Crystal, Space group, Case, Method, Calculated bandgap [eV]
Ta2CSb2, R-3m, "two-dimensional crystal, 2 layers thick", rVV10, 0.00
CdCaCs2I6, P-3m1, "(10-10)-oriented surface, 14.3 Å thick film", DFT-r2SCAN, 2.97